cubic Ni3Sb in Pm-3m, No. 221 by r2SCAN => formation enthalpy -0.11 eV per atom [lab value: Ni3Sb (δ, Pmmn): formation enthalpy = -75.3 kJ/mol]
orthorhombic Cu4GaGe in Imma, No. 74 by HSE06 => formation enthalpy -0.05 eV per atom